1. W2Ti2Mo4Se15S [P1]: rev-vdW-DF2 density of states within about 0.4 eV of the Fermi energy 0.372 states/eV per atom
2. scandium cobalt titanium silicide ScCoTiSi2 [C2/m], manganese dopant on a cobalt site, 1 in 6: HSE12s density of states within about 0.4 eV of the Fermi energy 0.333 states/eV per atom
3. SrCaAg2 intermetallic [P4/mmm], yttrium dopant on a strontium site, 1 in 8: hybrid DFT (HSE06) density of states within about 0.4 eV of the Fermi energy 0.600 states/eV per atom
4. ZrIrSn intermetallic [P-62c], indium dopant on a tin site, 1 in 12: rev-vdW-DF2 density of states within about 0.4 eV of the Fermi energy 0.397 states/eV per atom
5. Y4AgZn [P4/mmm], neutral Y vacancy (next to 4 Zn), 24-atom cell: DFT-PBEsol density of states within about 0.4 eV of the Fermi energy 1.143 states/eV per atom
6. titanium platinum silicide Ti3Pt4Si4 [C2/m], neutral silicon monovacancy (next to 2 Pt, 1 Si and 6 Ti), 33-atom cell: DFT-PBEsol density of states within about 0.4 eV of the Fermi energy 0.557 states/eV per atom
7. tantalum gold carbide Ta4AuC3 [P6_3/mmc], indium dopant on a gold site, 16.7% In: hybrid DFT (HSE06) density of states within about 0.4 eV of the Fermi energy 0.303 states/eV per atom
8. ruthenium oxide RuO2 [P4_2/mnm], sodium dopant on a ruthenium site, 1 in 8: DFT-PBEsol density of states within about 0.4 eV of the Fermi energy 0.562 states/eV per atom
9. Fe7Co5Ni2 [P4/mmm]: hybrid DFT (HSE06) density of states within about 0.4 eV of the Fermi energy 0.170 states/eV per atom, DOS spin polarization near EF 32.78 %, largest atomic spin magnetic moment 3.371 Bohr magnetons
10. Hf2ZrC2N [P3m1], boron dopant on a carbon site (next to 6 Hf), 12.5% B: MGGAC density of states within about 0.4 eV of the Fermi energy 0.156 states/eV per atom
11. HfSnS3Te [Cm], neutral sulfur monovacancy (site 6 of 6), 24-atom cell: r2SCAN+D3(BJ) density of states within about 0.4 eV of the Fermi energy 0.289 states/eV per atom
12. TaSn2SSe5 [P3m1], neutral antisite sulfur on the selenium sublattice (site 5 of 5), 36-atom cell: rVV10 density of states within about 0.4 eV of the Fermi energy 0.296 states/eV per atom
13. ytterbium copper lead selenide YbCuPbSe3 [Cmcm]: r2SCAN+SOC density of states within about 0.4 eV of the Fermi energy 1.787 states/eV per atom
14. palladium nickel indium antimonide PdNi2InSb [P3m1], neutral antisite nickel on the palladium sublattice, 30-atom cell: optPBE-vdW density of states within about 0.4 eV of the Fermi energy 0.549 states/eV per atom
15. Ti2SiMoC4 [P3m1], neutral molybdenum monovacancy (site 1 of 2), 48-atom cell: hybrid DFT (HSE06) density of states within about 0.4 eV of the Fermi energy 0.237 states/eV per atom
16. yttrium zinc antimonide Y2ZnSb4 [P-4m2], bismuth dopant on an antimony site (site 3 of 3), 1 in 16: N12 density of states within about 0.4 eV of the Fermi energy 0.315 states/eV per atom
17. CaAg2TeSe4 [Imma]: DFT (LDA) density of states within about 0.4 eV of the Fermi energy 0.443 states/eV per atom
18. In6AlP3As4 [Cm], sulfur dopant on an arsenic site (site 4 of 4), 1 in 12: MS1 density of states within about 0.4 eV of the Fermi energy 0.370 states/eV per atom
19. Y4PtAl3 intermetallic [Pmm2]: r2SCAN+D3(BJ)-ATM+SOC density of states within about 0.4 eV of the Fermi energy 0.759 states/eV per atom
20. lanthanum copper phosphide LaCu4P3 [P4/mmm], oxygen dopant on a phosphorus site (4-fold site), 1 in 12: DFT-PBEsol density of states within about 0.4 eV of the Fermi energy 0.333 states/eV per atom
21. francium aluminum antimonide Fr2AlSb2 [C2/c], cadmium dopant on an aluminum site, 1 in 6: HISS (remark: doubtful: the average over energy may be far from the value at the Fermi level itself, and can even change the other way) density of states within about 0.4 eV of the Fermi energy 0.520 states/eV per atom
22. AuCu3Zn4 [P4/mmm], neutral Cu-on-Au antisite, 32-atom cell: DFT-PBEsol density of states within about 0.4 eV of the Fermi energy 0.259 states/eV per atom
23. Na3N [Pm-3m]: revTPSS density of states within about 0.4 eV of the Fermi energy 0.663 states/eV per atom
24. Cr2Ru intermetallic [Fd-3m], neutral ruthenium monovacancy, 24-atom cell: MS2 density of states within about 0.4 eV of the Fermi energy 0.813 states/eV per atom